hydroxylated monoclinic HfO2(-111), with 2.3 terminal OH and 2.3 bridging OH per nm², band of the Mo-O stretch of O bonded to Mo (one mode per cell) at the reacting site after the step O-H* + O-MoO2Cl* → (O)2MoO2* + HCl (earlier: MoO2Cl2 binds at O-H and loses Cl as HCl), 1.3 nm² cell
functional: GGA-PBEsol
remark: such values missed their lab check in r2SCAN+rVV10; other bonds also changed, which the equation doesn't show; the product may have lower forms
harmonic vibrational frequency: 997 cm⁻¹